First-principles data

Formula	Space group	Functional	Reflectance (450 nm) [%]	Reflectance (550 nm) [%]	Reflectance (633 nm) [%]	Reflectance (650 nm) [%]
Bi1 La2 Ni4 Sb3	P-4m2, No. 115	r2SCAN meta-GGA	41	48	50	50
Mg3 Pd2 Pt2	C2/m, No. 12	r2SCAN meta-GGA	51	56	60	61
Rh5SnAs	P4/mmm	r2SCAN meta-GGA	61	63	59	59
Pt6ZnSn	P4/mmm	r2SCAN meta-GGA	62	65	64	63
B1 Ir1 Mg1 Pt1	Amm2, No. 38	r2SCAN meta-GGA	44	52	57	56
Bi2 Cu2 O4 Sc1 Te2	I4/mmm, No. 139	r2SCAN+rVV10	33	27	23	21
Pd2 Sc5	Cccm, No. 66	r2SCAN meta-GGA	43	51	54	55
Bi1 Pd6 Sb1	Pmma, No. 51	r2SCAN meta-GGA	51	57	59	60
Al4 Mg1 Pt1	Cmcm, No. 63	r2SCAN meta-GGA	68	70	67	67
CuAuZn	I4mm	r2SCAN meta-GGA	50	81	87	87
La1 Ni2 Zr1	P4/mmm, No. 123	r2SCAN meta-GGA	49	49	52	52
InSnSe2	I4mm	r2SCAN+rVV10	57	44	43	47